Calculated properties

* Co [P63/mmc], in shear on (10-10) along [0001], other stresses relaxed: PBEsol strain normal to the plane (at 1.4% shear strain) 0.0 %, strain normal to the plane (at 3.5% shear strain) 0.0 %, strain normal to the plane (at 7% shear strain) -0.3 %, strain normal to the plane (at 8.8% shear strain) -0.5 %, strain normal to the plane (at 9.7% shear strain) -0.8 %, strain normal to the plane (at 10.5% shear strain) -1.0 %